| crystal | system | method | remark | result |
|---|---|---|---|---|
| SiN(C(CH3)(NCH(CH3)2))(CH(CH3)2) adsorbed on Ni/Si-terminated NiSi(010) (axes b < a < c) | - | rev-vdW-DF2 | the surface itself rearranges | net adsorbate charge (Bader partitioning of the electron density) -0.16 e; adsorption-induced work function shift Δφ for a surface area of 1.73 nm² per adsorbate -1.33 eV; ω_max of the adsorbate (harmonic) 3161 cm-1 |
| HCO adsorbed on the (100) facet of NiAl with Al as the terminating layer | - | rev-vdW-DF2 | - | net adsorbate charge (Bader partitioning of the electron density) -2.30 e; adsorption-induced work function shift Δφ for a surface area of 1.0 nm² per adsorbate -0.03 eV; ω_max of the adsorbate (harmonic) 2993 cm-1 |
| SiCl4 adsorbed on a silicon-terminated Mo3Si(110) slab precovered with 17.7 molybdenum atoms per nm² | 1.35 nm² surface supercell | rev-vdW-DF2 | an adsorbed state may be short-lived; it may split as it lands | net adsorbate charge (Bader partitioning of the electron density) -0.11 e; ΔWF on adsorption -0.38 eV; ω_max of the adsorbate (harmonic) 602 cm-1 |
| CH3 adsorbed on Si-terminated IrSi(011) (axes b < a < c) with 7.6 Si per nm² adsorbed beforehand | 1.57 nm² surface supercell | rev-vdW-DF2 | - | net adsorbate charge (Bader partitioning of the electron density) -0.64 e; ΔWF on adsorption -0.19 eV; ω_max of the adsorbate (harmonic) 3031 cm-1 |
| AlH2 adsorbed on the (10-11) facet of Ni2Al3 with Al as the terminating layer | - | rev-vdW-DF2 | - | net adsorbate charge (Bader partitioning of the electron density) -0.87 e; adsorption-induced work function shift Δφ for a surface area of 1.21 nm² per adsorbate 0.15 eV; ω_max of the adsorbate (harmonic) 1320 cm-1 |
| hexafluorobutadiene adsorbed on bare In0.5Ga0.5As(110) | molecular adsorption, coverage 0.69 nm⁻² | r2SCAN+rVV10 | the alloy is an ordered stand-in | Bader net charge on the adsorbed molecule or its fragments -0.93 e; adsorption-induced change in vacuum level, ΔE_vac 0.41 eV |
| CHCHCH* on Si-precovered Ni-terminated δ-Ni2Si(100) (cell axes ordered b < a < c, 15.3 Si per nm²) | 1.05 nm² surface supercell | rev-vdW-DF2 | - | net adsorbate charge (Bader partitioning of the electron density) -1.90 e; ΔWF on adsorption -0.20 eV; ω_max of the adsorbate (harmonic) 3028 cm-1 |
| COOH adsorbed on Rh(211) precovered with 1.7 hfac per nm² | 1.78 nm² cell, hfac: hexafluoroacetylacetonate | rev-vdW-DF2 | the layer has a lower arrangement that the search missed; the search may have missed a lower arrangement of the layer | net adsorbate charge (Bader partitioning of the electron density) -0.17 e; ΔWF on adsorption 0.05 eV; ω_max of the adsorbate (harmonic) 3340 cm-1 |
| Ir(100) with adsorbed Ir(CH2CHCH2) | - | rev-vdW-DF2 | - | net adsorbate charge (Bader partitioning of the electron density) -0.07 e; adsorption-induced work function shift Δφ for a surface area of 1.19 nm² per adsorbate -0.76 eV; ω_max of the adsorbate (harmonic) 3007 cm-1 |
| NO on Si-precovered (15.6 nm⁻²), Si-terminated NiSi2(111) | 1.15 nm² surface supercell | rev-vdW-DF2 | the surface itself rearranges | net adsorbate charge (Bader partitioning of the electron density) -2.17 e; ΔWF on adsorption -0.08 eV; ω_max of the adsorbate (harmonic) 759 cm-1 |
| SiH3CH3 on PtSi(011) (axes b < a < c), Si termination, precovered with 17.7 Pt per nm² | 1.58 nm² surface supercell | rev-vdW-DF2 | an adsorbed state may be short-lived; it may split as it lands | net adsorbate charge (Bader partitioning of the electron density) 0.08 e; ΔWF on adsorption -0.33 eV; ω_max of the adsorbate (harmonic) 3023 cm-1 |
| SiH2CH3 adsorbed on Si-terminated CoSi2(111) precovered with 3.6 CO per nm² | 1.12 nm² cell | rev-vdW-DF2 | - | net adsorbate charge (Bader partitioning of the electron density) -0.05 e; ΔWF on adsorption -0.46 eV; ω_max of the adsorbate (harmonic) 3034 cm-1 |
| NH2(ad) on a Mo(110) slab preloaded with 1.7 acac ligands per nm² | 1.75 nm² cell, acac: acetylacetonate | rev-vdW-DF2 | the search may have missed a lower arrangement of the layer | net adsorbate charge (Bader partitioning of the electron density) -0.49 e; ΔWF on adsorption -0.10 eV; ω_max of the adsorbate (harmonic) 3411 cm-1 |
| CH3CHOH* on dmbd-precovered Ru(0001) (1.3 dmbd/nm²) | 1.59 nm² cell, dmbd: 2,3-dimethylbutadiene | rev-vdW-DF2 | - | net adsorbate charge (Bader partitioning of the electron density) -0.30 e; ΔWF on adsorption -0.27 eV; ω_max of the adsorbate (harmonic) 3443 cm-1 |
| ZrCl4 adsorbed on hydroxylated MgO(111), with 13.1 bridging OH per nm² | coverage 1.09 per nm², intact | r2SCAN+rVV10 | - | Bader net charge on the adsorbed molecule or its fragments -0.17 e; adsorption-induced change in vacuum level, ΔE_vac 3.91 eV |
| CoCp2 adsorbed on W(110), with half a layer of O in threefold hollows (2×1) | molecular adsorption, coverage 0.88 nm⁻² | r2SCAN+rVV10 | - | Bader net charge on the adsorbed molecule or its fragments 0.51 e; adsorbate-induced work-function shift, Δφ -2.21 eV; adsorbate magnetic moment, Hirshfeld spin analysis, magnitude 0.31 μ_B |
| CoCp(CO)2 adsorbed on Si(111), with one Cl on each top Si atom | coverage 0.87 per nm², intact | r2SCAN+rVV10 | - | Bader net charge on the adsorbed molecule or its fragments 0.01 e; adsorption-induced change in vacuum level, ΔE_vac -0.35 eV |
| Cu(P(CH3)3)Cp adsorbed on Al-terminated θ-CuAl2(001) precovered with 2.7 CH3CH(CH2)CH3 per nm² | 1.83 nm² surface supercell | rev-vdW-DF2 | the search may have missed a lower arrangement of the layer | net adsorbate charge (Bader partitioning of the electron density) -2.01 e; ΔWF on adsorption -0.49 eV; ω_max of the adsorbate (harmonic) 3106 cm-1 |
| CF3C(O)CC(CF3)O adsorbed on Al/Cu-terminated η2-CuAl (001) (b < c < a axis convention) | - | rev-vdW-DF2 | - | net adsorbate charge (Bader partitioning of the electron density) -1.96 e; adsorption-induced work function shift Δφ for a surface area of 1.48 nm² per adsorbate 0.68 eV; ω_max of the adsorbate (harmonic) 1589 cm-1 |
| SiHCl2 on the Co/Si-terminated (100) surface of CoSi at an initial Cl coverage of 8.5 atoms nm⁻² | 1.17 nm² surface supercell | rev-vdW-DF2 | the surface itself rearranges | net adsorbate charge (Bader partitioning of the electron density) 0.03 e |
| SiHCl3 adsorbed on Si-terminated tetragonal MoSi2(112) precovered with 8.1 Cl per nm² | 1.24 nm² cell | rev-vdW-DF2 | the surface itself rearranges; the layer has a lower arrangement that the search missed; may include a further rebuilding of the surface | net adsorbate charge (Bader partitioning of the electron density) 0.00 e; ΔWF on adsorption 0.15 eV; ω_max of the adsorbate (harmonic) 2215 cm-1 |